Q: What does RPBE//rev-vdW-DF2 give for CH4 adsorbed on Rh(100) (remark: the same calculation in rev-vdW-DF2 missed its lab check)?
A: The adsorbate binding energy (negative = attractive) is 0.13 eV.

Q: What does RPBE//rev-vdW-DF2 give for H₂O adsorbed on Mo(321) with a precoverage of 3.6 N(CH₃)₂ nm⁻² (periodic surface cell of 1.11 square nanometres) (remark: the same calculation in rev-vdW-DF2 missed its lab check on clean surfaces)?
A: The adsorbate binding energy (negative = attractive) is 0.08 eV and the E_ads − E_ads(clean surface), positive if weaker is 0.55 eV.

Task: estimate the rev-vdW-DF2 result for Al(N(CH3)2)3 adsorbed on Al/Ni-terminated NiAl(110) precovered with 12.2 Al per nm² (periodic surface cell of 1.64 square nanometres) (remark: this method missed its lab check on clean surfaces).
Answer: adsorbate binding energy (negative = attractive) -2.41 eV and E_ads − E_ads(clean surface), positive if weaker 0.15 eV

Task: estimate the optB88-vdW//rev-vdW-DF2 result for atomic I on Si-terminated tetragonal MoSi₂(112) with 4.0 N(CH₃)₂ per nm² preadsorbed (periodic surface cell of 1.24 square nanometres) (remark: the same calculation in rev-vdW-DF2 missed its lab check on clean surfaces).
Answer: adsorbate binding energy (negative = attractive) -2.48 eV and E_ads − E_ads(clean surface), positive if weaker 0.25 eV

Task: estimate the r2SCAN+rVV10//rev-vdW-DF2 result for adsorbed H₂O₂ on Ir(111) with preadsorbed Cl at 7.8 atoms/nm² (periodic surface cell of 1.03 square nanometres) (remark: the same calculation in rev-vdW-DF2 missed its lab check on clean surfaces; the layer rearranges into a higher form than its reference, and a lower one may exist; the search may have missed a lower arrangement of the layer).
Answer: adsorbate binding energy (negative = attractive) -0.80 eV and E_ads − E_ads(clean surface), positive if weaker 0.04 eV

Q: What does HSE06-D3//r2SCAN+rVV10 give for NH2 adsorbed on fluorinated rutile GeO2(110), with 5.6 terminal F and 5.6 bridging F per nm² (coverage 0.93 per nm², intact) (remark: not checked against measurements; depends on the slab's thickness)?
A: The electronic adsorption energy ΔE_ads, exothermic negative is -0.27 eV.

Task: estimate the r2SCAN+rVV10//rev-vdW-DF2 result for SiCl₄* on Si-terminated C54-TiSi₂(111) precovered by Cl* at 10.3 nm⁻² (periodic surface cell of 1.36 square nanometres) (remark: the same calculation in rev-vdW-DF2 missed its lab check on clean surfaces; the surface itself rearranges; the layer rearranges into a lower form than its reference; an adsorbed state may be short-lived; the layer has a lower arrangement that the search missed; may include a further rebuilding of the surface).
Answer: adsorbate binding energy (negative = attractive) -0.42 eV and E_ads − E_ads(clean surface), positive if weaker -0.03 eV

Task: estimate the rev-vdW-DF2 result for MoCl4 adsorbed on Si-terminated Mo3Si(110) precovered with 7.4 Cl per nm² (1.35 nm² cell) (remark: this method missed its lab check on clean surfaces; the layer rearranges into a higher form than its reference, and a lower one may exist).
Answer: adsorbate binding energy (negative = attractive) -0.66 eV

Task: estimate the r2SCAN+rVV10//rev-vdW-DF2 result for HI adsorbed on Ru(0001) precovered with 2.0 CH2CHCHCH2 per nm² (1.02 nm² cell) (remark: the same calculation in rev-vdW-DF2 missed its lab check on clean surfaces).
Answer: adsorbate binding energy (negative = attractive) -0.81 eV

Q: What does r2SCAN+rVV10//rev-vdW-DF2 give for AlCl₂I on the (001) face of Al/Cu-terminated η2-CuAl in the b < c < a setting (remark: the same calculation in rev-vdW-DF2 missed its lab check)?
A: The adsorbate binding energy (negative = attractive) is -2.42 eV and the formation energy w.r.t. Al(s) + HCl(g) + HI(g) + H₂(g) is -5.44 eV.

Q: What does optB88-vdW//rev-vdW-DF2 give for Si2Cl6 adsorbed on Ni/Si-terminated NiSi(111) precovered with 1.9 dmap per nm² (1.54 nm² cell, dmap: 1-dimethylamino-2-propoxide) (remark: the same calculation in rev-vdW-DF2 missed its lab check on clean surfaces; the layer has a lower arrangement that the search missed)?
A: The adsorbate binding energy (negative = attractive) is -0.80 eV.

Q: What does rev-vdW-DF2//r2SCAN+rVV10 give for GaMe3 adsorbed on bare β-Si3N4(10-10) (coverage 0.76 × 10¹⁴ cm⁻², molecular state) (remark: not checked against measurements; partly dissociated, with a bond stretched by over 18%; at best metastable, as a reacted form is lower in r2SCAN+rVV10)?
A: The electronic adsorption energy ΔE_ads, exothermic negative is -1.41 eV.

Task: estimate the rev-vdW-DF2 result for Al(Me-amd)(C₂H₅)₂ on the Al/Ru-terminated RuAl(110) surface (Me-amd: N,N'-dimethylacetamidinate) (remark: this method missed its lab check).
Answer: adsorbate binding energy (negative = attractive) -2.37 eV and formation energy w.r.t. Al(s) + CH₄(g) + NH₃(g) + H₂(g) 3.77 eV

Task: estimate the HSE06-D3//r2SCAN+rVV10 result for W(NtBu)2(NMe2)2 adsorbed on bare GaAs(110) (coverage 0.55 × 10¹⁴ cm⁻², molecular state) (remark: the same calculation in r2SCAN+rVV10 missed its lab check).
Answer: electronic adsorption energy ΔE_ads, exothermic negative -1.72 eV

Task: estimate the RPBE-D3//r2SCAN+rVV10 result for iPrOH adsorbed on hydroxylated monoclinic HfO2(-111), with 2.3 terminal OH, 2.3 bridging OH and 2.3 H2O per nm² (coverage 0.76 × 10¹⁴ cm⁻², molecular state) (remark: not checked against measurements).
Answer: electronic adsorption energy ΔE_ads, exothermic negative -0.99 eV

Q: What does r2SCAN+rVV10 give for BCl3 adsorbed on Si(100)-(2×1), with one Br on each dimer atom (coverage 0.85 per nm², intact) (remark: not checked against measurements)?
A: The electronic adsorption energy ΔE_ads, exothermic negative is -0.28 eV.

Task: estimate the rev-vdW-DF2 result for CH₄ adsorbed on Ta-precovered (17.9 nm⁻²) Al-terminated Al₃Ta(110) (periodic surface cell of 1.4 square nanometres) (remark: this method missed its lab check on clean surfaces).
Answer: adsorbate binding energy (negative = attractive) -0.29 eV

Task: estimate the RPBE-D3//r2SCAN+rVV10 result for ZrCl₄ adsorbate on Ge(111) with a complete Ge–Cl termination layer (coverage 0.80 × 10¹⁴ cm⁻², molecular state) (remark: not checked against measurements).
Answer: electronic adsorption energy ΔE_ads, exothermic negative -0.31 eV

Q: What does r2SCAN+rVV10 give for ZrCl₄ on hydroxylated α-Al₂O₃ (11̄02) with 4.1 on-top OH and 4.1 bridging OH groups per nm² (coverage 0.82 × 10¹⁴ cm⁻², molecular state) (remark: not checked against measurements; a bond of the surface opens)?
A: The electronic adsorption energy ΔE_ads, exothermic negative is -3.43 eV.

Q: What does ωB97M-V//r2SCAN+rVV10 give for hexafluorobutadiene adsorbed on hydroxylated β-Ga2O3(010), with 5.8 terminal OH and 5.8 bridging OH per nm² (coverage 0.73 × 10¹⁴ cm⁻², molecular state) (remark: not checked against measurements)?
A: The electronic adsorption energy ΔE_ads, exothermic negative is -0.67 eV.

Q: What does rev-vdW-DF2 give for Si3H8 adsorbed on Si-terminated CoSi2(111) precovered with 2.7 Me-amd per nm² (1.49 nm² cell, Me-amd: N,N'-dimethylacetamidinate) (remark: this method missed its lab check on clean surfaces; the layer has a lower arrangement that the search missed)?
A: The adsorbate binding energy (negative = attractive) is -0.50 eV.

Task: estimate the rev-vdW-DF2 result for O₂ adsorbed on θ-CuAl₂(101) (Al/Cu-terminated) (remark: this method missed its lab check; some starts fell apart, so it may be short-lived).
Answer: adsorbate binding energy (negative = attractive) -3.06 eV and formation energy relative to H₂O(g) and H₂(g) 1.79 eV